crystal  space group  experiment  functional  directionally averaged hole effective mass (harmonic mean) [m₀]
selenium (Se)  P3_121, No. 152  hole mass 1.4 m_e (trigonal, density-of-states)  PBE+D3(BJ)  0.238